Task: estimate the HSE03 result for the (10-10) surface of Y3MnAl3Si2 (space group P-62m) (17.7 Å film) (remark: not the ground state).
Answer: computed bandgap 0.00 eV

Task: estimate the HSE06 hybrid DFT result for Cu3Sc2InO6 (space group C2/m, No. 12).
Answer: computed bandgap 3.19 eV